Calculated properties

Ca3Ga2Sn2 [C2/m] by r²SCAN -> intraband plasma frequency 3.20 eV, √⟨v_F²⟩ 5.94 ×10⁵ m/s, ρλ 29.9 ×10⁻¹⁶ Ω m², lowest free-carrier plasma energy 2.08 eV, highest plasma frequency ωp in any direction 4.15 eV, resistivity × MFP along the best axis 19.4 ×10⁻¹⁶ Ω m²
ScAsTe [P4/nmm] by r²SCAN -> DOS at the Fermi level 0.32 per eV per atom
LaRuPtGe2 [P4/nmm] by r²SCAN -> Pt 5d PDOS per atom integrated over occupied states 8.9, EF-referenced center of mass of the occupied Pt 5d partial DOS -3.96 eV, Ge 4s PDOS per atom integrated over occupied states 1.4, EF-referenced center of mass of the occupied Ge 4s partial DOS -9.06 eV, Ge 4p PDOS per atom integrated over occupied states 2.7, EF-referenced center of mass of the occupied Ge 4p partial DOS -3.54 eV
Al5C3N [P63/mmc] by r²SCAN -> energy separation between the two highest valence bands 0.00 eV